Relaxed structures from a DFT study of Be on Ga's site in Ga3AlP4 (P-43m)

They can include metastable forms and reference structures, such as a clean host or a free molecule. Learned potentials proposed many of the starting structures, and made any amorphous part.

A periodic cell (Al6BeGa17P24, charge -1), relaxed in r2SCAN with forces of up to 0.13 eV/Å left:
48
Lattice="-5.4595 -5.4595 5.4595 -5.4595 5.4595 5.4595 -5.4595 0 -10.9189" pbc="T T T"
Ga -8.142 0.037 -8.161
P -6.726 1.454 -6.91
P -9.539 -1.352 -6.829
Al -5.481 0.035 -5.493
Ga -8.148 2.702 -5.491
Al -10.893 -5.425 -5.423
Ga -8.226 -2.756 -5.429
Al -10.924 -0.035 -5.423
P -6.826 -1.354 -4.113
P -9.54 1.364 -4.101
P -9.647 -4.004 -4.009
P -12.185 -1.445 -4.011
Be -10.916 -2.722 -2.729
Ga -5.468 -2.731 -2.747
Ga -13.605 -0.045 -2.747
Ga -8.228 -0.044 -2.713
Ga -2.727 0.009 -2.73
Ga -10.918 2.724 -2.729
Ga -5.468 2.732 -2.727
P -6.831 -4.091 -1.368
P -9.648 -1.444 -1.447
P -4.095 -1.367 -1.368
P -12.294 1.363 -1.358
P -6.838 1.351 -1.368
P -9.554 4.1 -1.363
P -15.006 -1.353 -1.344
Ga -8.233 -2.705 -0.042
Al -10.909 -0.034 -0.035
Al -5.457 0.007 0.003
Ga -8.192 2.727 -0.001
P -6.83 -1.37 1.349
P -9.557 -4.091 1.362
P -12.295 -1.352 1.367
P -1.362 -1.361 1.363
P -9.557 1.349 1.354
P -4.084 1.367 1.37
P -6.819 4.091 1.369
Ga -5.447 -2.728 2.726
Ga -13.69 0.038 2.701
Ga -8.188 -0.008 2.73
Ga -5.445 2.729 2.748
P -6.816 -4.091 4.099
P -9.545 -1.372 4.112
P -6.815 1.347 4.105
Ga -8.142 -2.706 5.502
Al -10.918 0.007 5.457
Ga -8.183 2.726 5.458
P -9.536 1.352 6.827

A periodic cell (Al6BeGa17P24, charge +1), relaxed in r2SCAN with forces of up to 0.11 eV/Å left:
48
Lattice="-5.4595 -5.4595 5.4595 -5.4595 5.4595 5.4595 -5.4595 0 -10.9189" pbc="T T T"
Ga -8.12 0.095 -8.235
P -6.79 1.446 -6.833
P -9.585 4.094 -6.744
Ga -8.268 -2.606 -5.465
Al -10.816 -0.069 -5.492
Al -5.53 0.042 -5.447
Ga -8.191 2.688 -5.421
P -11.743 -1.901 -4.26
P -10.109 -3.537 -4.233
P -6.845 -1.357 -4.069
P -9.563 1.337 -4.065
P -4.12 1.358 -4.104
Ga -2.774 -0.047 -2.799
Ga -10.942 2.73 -2.761
Ga -8.233 -0.043 -2.68
Ga -5.436 2.704 -2.684
Ga -13.854 0.208 -2.463
Be -10.939 -2.699 -2.396
P -4.099 -1.375 -1.368
P -6.843 1.347 -1.363
P -6.81 -4.065 -1.309
P -9.623 -1.406 -1.347
P -12.283 1.413 -1.285
P -9.624 4.075 -1.32
Ga -8.235 -2.7 0.026
Al -10.899 -0.007 0.029
Al -5.447 0.014 -0.002
Ga -8.188 2.69 0.016
P -6.821 -1.35 1.346
P -1.357 -1.343 1.348
P -4.072 1.397 1.337
P -12.286 -1.372 1.38
P -9.555 1.354 1.394
P -6.823 4.064 1.353
Ga -5.457 -2.702 2.699
Ga -8.166 -0.001 2.742
Ga -10.921 2.727 2.724
Ga -5.454 2.715 2.731
Ga -13.453 -0.219 3.01
P -6.859 -4.143 3.942
P -4.026 -1.298 3.955
P -9.505 -1.372 4.117
P -6.787 1.325 4.128
Al -5.561 -5.373 5.436
Ga -8.116 -2.809 5.397
Ga -8.148 2.743 5.431
Al -10.893 -0.038 5.479
P -9.519 1.367 6.796

A periodic cell (Al12BeGa35P48, charge -1), relaxed in r2SCAN:
96
Lattice="5.4595 10.9189 5.4595 5.4595 5.4595 -10.9189 -5.4595 10.9189 -5.4595" pbc="T T T"
Al 0.025 16.408 -16.34
P 1.279 17.822 -14.939
Ga 2.692 16.419 -13.675
Ga 2.733 10.92 -13.641
Ga 0.001 13.653 -13.648
P 4.105 12.272 -12.268
P 1.363 15.023 -12.288
P 4.089 17.744 -12.283
P 4.081 23.19 -12.284
Al -0.022 16.407 -10.954
Ga 2.688 19.133 -10.96
Ga 2.775 8.212 -10.874
Al 0.011 10.916 -10.915
Al 5.44 10.876 -10.882
Ga 2.723 13.649 -10.927
Ga -2.724 13.652 -10.921
Al 5.45 16.378 -10.923
Al 5.452 21.835 -10.916
P 6.819 12.278 -9.556
P -1.358 15.021 -9.561
P 4.09 15.014 -9.555
P 1.359 17.745 -9.566
P 4.083 20.468 -9.563
P 4.186 9.473 -9.467
P 1.378 12.274 -9.55
Ga 2.773 5.5 -8.162
Ga 0.009 8.186 -8.187
Be 5.462 8.178 -8.187
Ga -2.729 10.921 -8.181
Ga 2.773 10.879 -8.212
Ga 8.147 10.879 -8.165
Ga 0 13.642 -8.19
Ga 5.458 13.644 -8.189
Ga 2.722 16.385 -8.195
Ga 8.194 16.387 -8.181
Ga 5.461 19.112 -8.187
Ga 2.731 21.84 -8.195
P 4.183 6.901 -6.898
P 6.735 9.475 -6.911
P 1.374 9.553 -6.826
P -1.371 12.287 -6.809
P 4.1 12.277 -6.823
P 1.364 15.015 -6.825
P 6.827 15.014 -6.826
P 4.098 17.739 -6.822
P 9.561 17.742 -6.813
P 1.366 20.474 -6.826
P 6.837 20.468 -6.813
P 4.101 23.198 -6.822
Al 0.01 5.455 -5.458
Ga -2.73 8.192 -5.455
Ga 2.772 8.162 -5.497
Al 0.002 10.908 -5.464
Al 5.482 10.878 -5.496
Ga 2.734 13.642 -5.466
Ga 8.197 13.65 -5.452
Al -0.008 16.369 -5.454
Al 5.47 16.379 -5.454
Ga 2.732 19.106 -5.458
Ga -2.769 13.621 -5.419
P 1.374 6.83 -4.108
P -1.374 9.564 -4.089
P 4.096 9.554 -4.101
P 1.362 12.284 -4.099
P 6.818 12.273 -4.112
P -1.374 15.013 -4.093
P 4.095 15.014 -4.097
P 9.556 15.022 -4.092
P 1.359 17.745 -4.095
P 6.831 17.743 -4.095
P 4.094 20.476 -4.093
Ga 0.001 2.725 -2.724
Ga 2.726 5.455 -2.729
Ga -0.003 8.184 -2.732
Ga 5.458 8.185 -2.733
Ga 2.733 10.914 -2.736
Ga -0.006 13.646 -2.729
Ga 5.47 13.646 -2.736
Ga 2.731 16.38 -2.729
Ga -0.009 19.104 -2.719
P 1.365 4.093 -1.362
P 4.095 6.823 -1.361
P 1.363 9.556 -1.366
P 4.099 12.284 -1.366
P 1.364 15.017 -1.365
P 6.836 15.022 -1.374
P 4.097 17.742 -1.36
P 1.358 20.48 -1.357
Ga 2.723 8.183 0.005
Al 5.46 10.915 0.002
Ga 2.731 13.647 0
P 4.091 9.555 1.366
P 1.36 12.282 1.361
P 6.825 12.284 1.359
P 4.096 15.015 1.364
P 1.362 17.74 1.364

A periodic cell (Al6BeGa17P24, charge -1), relaxed in HSE06:
48
Lattice="-5.4595 -5.4595 5.4595 -5.4595 5.4595 5.4595 -5.4595 0 -10.9189" pbc="T T T"
Ga -8.142 0.037 -8.161
P -6.726 1.454 -6.91
P -9.539 -1.352 -6.829
Al -5.481 0.035 -5.493
Ga -8.148 2.702 -5.491
Al -10.893 -5.425 -5.423
Ga -8.226 -2.756 -5.429
Al -10.924 -0.035 -5.423
P -6.826 -1.354 -4.113
P -9.54 1.364 -4.101
P -9.647 -4.004 -4.009
P -12.185 -1.445 -4.011
Be -10.916 -2.722 -2.729
Ga -5.468 -2.731 -2.747
Ga -13.605 -0.045 -2.747
Ga -8.228 -0.044 -2.713
Ga -2.727 0.009 -2.73
Ga -10.918 2.724 -2.729
Ga -5.468 2.732 -2.727
P -6.831 -4.091 -1.368
P -9.648 -1.444 -1.447
P -4.095 -1.367 -1.368
P -12.294 1.363 -1.358
P -6.838 1.351 -1.368
P -9.554 4.1 -1.363
P -15.006 -1.353 -1.344
Ga -8.233 -2.705 -0.042
Al -10.909 -0.034 -0.035
Al -5.457 0.007 0.003
Ga -8.192 2.727 -0.001
P -6.83 -1.37 1.349
P -9.557 -4.091 1.362
P -12.295 -1.352 1.367
P -1.362 -1.361 1.363
P -9.557 1.349 1.354
P -4.084 1.367 1.37
P -6.819 4.091 1.369
Ga -5.447 -2.728 2.726
Ga -13.69 0.038 2.701
Ga -8.188 -0.008 2.73
Ga -5.445 2.729 2.748
P -6.816 -4.091 4.099
P -9.545 -1.372 4.112
P -6.815 1.347 4.105
Ga -8.142 -2.706 5.502
Al -10.918 0.007 5.457
Ga -8.183 2.726 5.458
P -9.536 1.352 6.827

A periodic cell (Al6BeGa17P24, net moment 1 μB), relaxed in HSE06 with forces of up to 0.11 eV/Å left:
48
Lattice="-5.4595 -5.4595 5.4595 -5.4595 5.4595 5.4595 -5.4595 0 -10.9189" pbc="T T T"
P -6.82 -1.356 -9.556
Ga -8.141 0.026 -8.159
P -6.724 1.462 -6.914
P -9.543 -1.346 -6.828
Al -5.483 0.029 -5.495
Ga -8.145 2.698 -5.492
Al -10.893 -5.431 -5.422
Ga -8.229 -2.76 -5.428
Al -10.923 -0.038 -5.421
P -6.829 -1.346 -4.116
P -9.541 1.371 -4.104
P -9.649 -3.997 -4.004
P -12.177 -1.442 -4.002
Be -10.916 -2.742 -2.729
Ga -13.602 -0.048 -2.743
Ga -8.231 -0.046 -2.718
Ga -2.727 0.004 -2.73
Ga -10.917 2.721 -2.729
Ga -5.469 2.728 -2.726
P -9.656 -1.44 -1.457
P -6.83 -4.088 -1.373
P -4.097 -1.361 -1.368
P -12.294 1.371 -1.355
P -6.838 1.353 -1.368
P -9.556 4.105 -1.362
P -15.004 -1.344 -1.342
Ga -8.232 -2.716 -0.045
Al -10.91 -0.038 -0.037
Al -5.457 0.001 0.004
Ga -8.19 2.724 0
P -6.835 -1.366 1.346
P -9.559 1.353 1.349
P -9.561 -4.085 1.359
P -12.293 -1.345 1.367
P -4.085 1.371 1.374
P -6.817 4.097 1.369
Ga -5.446 -2.733 2.725
Ga -13.692 0.026 2.7
Ga -8.188 -0.007 2.73
Ga -10.928 2.727 2.707
Ga -5.444 2.727 2.753
P -6.813 -4.086 4.102
P -9.54 -1.366 4.114
P -6.812 1.351 4.11
Ga -8.142 -2.716 5.504
Al -10.918 0.002 5.457
Ga -8.183 2.723 5.457
P -9.535 1.355 6.827

A periodic cell (Al6BeGa17P24, charge +1), relaxed in HSE06:
48
Lattice="-5.4595 -5.4595 5.4595 -5.4595 5.4595 5.4595 -5.4595 0 -10.9189" pbc="T T T"
Ga -8.116 0.098 -8.242
P -6.79 1.442 -6.833
P -9.581 4.087 -6.74
Ga -8.277 -2.607 -5.469
Al -10.819 -0.075 -5.496
Al -5.537 0.044 -5.441
Ga -8.187 2.682 -5.417
P -11.739 -1.901 -4.262
P -10.116 -3.531 -4.237
P -6.856 -1.36 -4.072
P -9.575 1.336 -4.072
P -4.122 1.356 -4.103
Ga -2.778 -0.055 -2.801
Ga -10.943 2.732 -2.762
Ga -5.464 -2.727 -2.739
Ga -8.234 -0.033 -2.684
Ga -5.432 2.714 -2.69
Ga -13.855 0.213 -2.454
Be -10.94 -2.7 -2.396
P -9.623 -1.398 -1.357
P -4.098 -1.383 -1.36
P -6.826 1.344 -1.369
P -6.812 -4.053 -1.302
P -12.276 1.413 -1.278
P -9.633 4.077 -1.312
Ga -8.246 -2.691 0.027
Al -10.892 -0.008 0.031
Al -5.443 0.011 0.002
Ga -8.186 2.682 0.005
P -6.815 -1.356 1.347
P -1.346 -1.333 1.341
P -4.074 1.402 1.337
P -6.827 4.054 1.349
P -12.287 -1.365 1.377
P -9.552 1.359 1.394
Ga -5.456 -2.708 2.702
Ga -8.165 -0.005 2.738
Ga -5.458 2.714 2.735
Ga -13.443 -0.227 3.027
P -6.868 -4.145 3.943
P -4.025 -1.293 3.948
P -9.502 -1.37 4.123
P -6.789 1.319 4.13
Al -5.553 -5.365 5.429
Ga -8.113 -2.804 5.402
Ga -8.141 2.741 5.439
Al -10.9 -0.042 5.479
P -9.522 1.359 6.792

A periodic cell (Al6BeGa17P24, charge -1), relaxed in DD-RSH-CAM:
48
Lattice="-5.4595 -5.4595 5.4595 -5.4595 5.4595 5.4595 -5.4595 0 -10.9189" pbc="T T T"
P -6.811 -1.351 -9.559
Ga -8.144 0.033 -8.158
P -6.723 1.45 -6.912
P -9.544 -1.347 -6.817
Al -5.491 0.035 -5.494
Ga -8.144 2.703 -5.496
Al -10.883 -5.424 -5.425
Ga -8.231 -2.759 -5.424
Al -10.932 -0.038 -5.418
P -6.83 -1.35 -4.114
P -9.545 1.363 -4.113
P -4.104 1.364 -4.107
P -9.653 -4.008 -4.005
P -12.183 -1.45 -4.009
Be -10.918 -2.726 -2.729
Ga -5.471 -2.728 -2.746
Ga -13.597 -0.041 -2.746
Ga -8.236 -0.042 -2.713
Ga -2.729 0.012 -2.729
Ga -10.916 2.723 -2.73
Ga -5.469 2.733 -2.73
P -6.832 -4.098 -1.367
P -9.652 -1.449 -1.45
P -4.097 -1.364 -1.363
P -6.831 1.343 -1.367
P -9.562 4.108 -1.359
P -15.004 -1.35 -1.347
P -12.287 1.363 -1.347
Ga -8.232 -2.703 -0.043
Al -10.903 -0.038 -0.04
Al -5.456 0.006 0.008
Ga -8.192 2.728 -0.007
P -6.826 -1.37 1.349
P -9.564 1.349 1.348
P -12.288 -1.348 1.36
P -4.082 1.364 1.366
P -6.819 4.096 1.365
Ga -5.444 -2.726 2.731
Ga -13.69 0.033 2.698
Ga -8.186 -0.001 2.729
Ga -5.445 2.731 2.746
P -6.81 -4.096 4.105
P -9.547 -1.368 4.11
P -6.811 1.349 4.114
Ga -8.141 -2.703 5.5
Al -10.919 0.005 5.454
Ga -8.183 2.729 5.468
P -9.543 1.343 6.828

A periodic cell (Al6BeGa17P24, net moment 1 μB), relaxed in DD-RSH-CAM with forces of up to 0.12 eV/Å left:
48
Lattice="-5.4595 -5.4595 5.4595 -5.4595 5.4595 5.4595 -5.4595 0 -10.9189" pbc="T T T"
P -6.811 -1.348 -9.561
Ga -8.14 0.025 -8.156
P -6.714 1.461 -6.917
P -9.546 -1.339 -6.816
Al -5.49 0.028 -5.496
Ga -8.14 2.695 -5.494
Al -10.885 -5.43 -5.423
Ga -8.233 -2.766 -5.425
Al -10.93 -0.037 -5.419
P -6.83 -1.342 -4.12
P -9.544 1.368 -4.112
P -4.108 1.367 -4.109
P -9.661 -3.998 -4.001
P -12.169 -1.443 -4.002
Be -10.917 -2.736 -2.729
Ga -13.598 -0.047 -2.746
Ga -8.235 -0.047 -2.715
Ga -2.729 0.004 -2.73
Ga -10.916 2.72 -2.73
Ga -5.468 2.728 -2.729
P -9.665 -1.442 -1.456
P -6.832 -4.093 -1.368
P -4.102 -1.358 -1.362
P -6.831 1.347 -1.366
P -9.562 4.112 -1.357
P -15.004 -1.341 -1.339
P -12.288 1.368 -1.348
Ga -8.235 -2.712 -0.045
Al -10.905 -0.039 -0.039
Al -5.455 0.002 0.007
Ga -8.189 2.723 -0.003
P -6.828 -1.364 1.343
P -9.565 1.351 1.346
P -12.287 -1.339 1.36
P -4.081 1.368 1.368
P -6.814 4.101 1.365
Ga -5.444 -2.731 2.729
Ga -13.695 0.026 2.696
Ga -8.187 -0.008 2.729
Ga -10.932 2.726 2.708
Ga -5.442 2.726 2.751
P -6.807 -4.093 4.107
P -9.546 -1.362 4.117
P -6.81 1.351 4.114
Ga -8.138 -2.711 5.502
Al -10.92 0.001 5.455
Ga -8.185 2.724 5.462
P -9.543 1.347 6.826

A periodic cell (Al6BeGa17P24, charge +1), relaxed in DD-RSH-CAM:
48
Lattice="-5.4595 -5.4595 5.4595 -5.4595 5.4595 5.4595 -5.4595 0 -10.9189" pbc="T T T"
Ga -8.116 0.1 -8.243
P -6.787 1.441 -6.832
P -9.585 4.089 -6.733
Ga -8.275 -2.617 -5.467
Al -10.816 -0.081 -5.494
Al -5.539 0.045 -5.441
Ga -8.187 2.681 -5.416
P -11.736 -1.898 -4.253
P -10.119 -3.534 -4.227
P -6.853 -1.359 -4.076
P -9.578 1.331 -4.074
P -4.126 1.355 -4.106
Ga -2.779 -0.056 -2.801
Ga -10.945 2.731 -2.765
Ga -5.464 -2.728 -2.74
Ga -8.234 -0.034 -2.684
Ga -5.435 2.72 -2.693
Ga -13.841 0.192 -2.465
Be -10.94 -2.699 -2.387
P -9.628 -1.395 -1.354
P -4.102 -1.381 -1.357
P -6.824 1.343 -1.369
P -6.809 -4.052 -1.297
P -12.272 1.405 -1.279
P -9.64 4.085 -1.316
Ga -8.247 -2.689 0.028
Al -10.892 -0.007 0.032
Al -5.444 0.012 0.001
Ga -8.189 2.686 -0.001
P -6.809 -1.355 1.346
P -1.342 -1.328 1.338
P -4.079 1.402 1.334
P -6.824 4.055 1.346
P -12.292 -1.356 1.374
P -9.553 1.357 1.39
Ga -5.45 -2.714 2.7
Ga -8.163 -0.005 2.738
Ga -5.458 2.714 2.739
Ga -13.458 -0.208 3.017
P -6.866 -4.146 3.946
P -4.023 -1.295 3.949
P -9.505 -1.366 4.126
P -6.785 1.312 4.137
Al -5.55 -5.362 5.431
Ga -8.112 -2.798 5.406
Ga -8.139 2.741 5.439
Al -10.902 -0.041 5.478
P -9.516 1.348 6.788
